Q: What does LDA on rescaled PBEsol geometries give for the B step (close-packed, with a triangular microfacet) on the Ti-ended (111) surface of TiN in Fm-3m (unreconstructed, one layer high, from the vicinal (331) surface with terraces 6.0 Å wide, lowest-energy edge termination in PBEsol at midway chemical potentials, whose least coordinated atom is Ti with 3 neighbours, with 0.67 more N atoms per period than the crystal and its terraces would have) (remark: the same calculation in r2SCAN+rVV10 missed its lab check; the unreconstructed terrace may be unstable against steps)?
A: The E_step per period (μ halfway between the pure-element limits) is -490 meV, the step line energy at the midpoint of the chemical potential range bounded by the pure elements is -165.8 meV/Å, the titanium-rich step-edge formation energy per repeat (μ_Ti at its pure-element value) is 962 meV and the nitrogen-rich step-edge formation energy per repeat (μ_N at its pure-element value) is -1942 meV.

Task: estimate the DFT-PBEsol result for the ledge along [11̄0] on the (110)-oriented surface of molybdenum silicide (MoSi₂) (stoichiometric single-layer step on vicinal C11b (3 3 2̄), unreconstructed, L_terrace = 11.7 Å, PBEsol second-lowest-energy termination at midpoint chemical potentials, least-coordinated Si with CN 5) (remark: the same calculation in r2SCAN+rVV10 missed its lab check).
Answer: step energy per repeat unit along the edge 757 meV and step energy per unit length 167.8 meV/Å